Simulation summary

Q: What does a fit to the RPA's screening (on r²SCAN's bands) give for K8Tl3Nb2O6F9 (I4/mmm)?
A: The inverse screening length is 1.28 Å⁻¹.

Task: estimate the a fit to the RPA's screening (on r²SCAN's bands) result for ZnBeS2 (Pmc2_1).
Answer: inverse screening length 1.31 Å⁻¹

Task: estimate the a fit to the RPA's screening (on r²SCAN's bands) result for LaNb3O6 (P6322).
Answer: inverse screening length 1.37 Å⁻¹

Q: What does a fit to the RPA's screening (on r²SCAN's bands) give for La2MgSnO6 (P21/c)?
A: The inverse screening length is 1.44 Å⁻¹.